Computed values

At the PBE level, SnReTe4 (P3m1, #156) shows a density of states within about 0.2 eV of the Fermi level of 0.871 states/eV per atom.
At the r2SCAN level, ordered Sn0.5Ge0.5 (R3m, #160) shows a density of states within about 0.2 eV of the Fermi level of 0.131 states/eV per atom.
According to r2SCAN, TiTaMoSi6 (P2, #3) has a density of states within about 0.2 eV of the Fermi level of 0.300 states/eV per atom.
At the r2SCAN level, Pd3Ni3Mn2N2 (P4mm, #99) (at the lattice parameters of Pd3Ni3Zn2N2) shows a density of states within about 0.2 eV of the Fermi level of 0.583 states/eV per atom, a spin polarisation near the Fermi level of -49.40 % and a largest spin moment on one atom of 4.346 μB.
At the rev-vdW-DF2 level, 1T-platinum(IV) selenide (biaxially strained by -3% in the (0001) plane, cell otherwise fixed) shows a density of states within about 0.2 eV of the Fermi level of 0.234 states/eV per atom, a mean Fermi velocity of 4.333 10⁵ m/s, an energy relative to the unstrained cell of 28.75 meV/atom and a mean in-plane stress, positive in tension of -7.782 GPa.
According to AM05, TiNbCl6 (Fm-3m, #225) (under an applied pressure of 2 GPa) has a density of states within about 0.2 eV of the Fermi level of 0.594 states/eV per atom.
According to vdW-DF-C09, Mo3Co (P4/mmm, #123) has a density of states within about 0.2 eV of the Fermi level of 1.237 states/eV per atom, a mean Fermi velocity of 3.371 10⁵ m/s, a spin polarisation near the Fermi level of -16.59 % and a largest spin moment on one atom of 1.176 μB.
According to PBE, MgCu2-type ZrZn2 has a density of states within about 0.2 eV of the Fermi level of 1.236 states/eV per atom.
According to PBEsol, iridium disulphide (P42/mnm, #136) has a density of states within about 0.2 eV of the Fermi level of 0.983 states/eV per atom.
At the PBEsol level, Ni3Pd (P-6m2, #187) shows a density of states within about 0.2 eV of the Fermi level of 2.101 states/eV per atom, a mean Fermi velocity of 1.895 10⁵ m/s, a spin polarisation near the Fermi level of -82.01 % and a largest spin moment on one atom of 0.808 μB.
According to MS2, MgAuGa (P-62m, #189) has a density of states within about 0.2 eV of the Fermi level of 0.284 states/eV per atom.
According to r2SCAN, Ag3Cu3Sn2 (Pm, #6) (biaxially strained by +1.6% in the (001) plane) has a density of states within about 0.2 eV of the Fermi level of 0.233 states/eV per atom, an energy relative to the unstrained cell of 2.097 meV/atom and a mean in-plane stress, positive in tension of 1.216 GPa.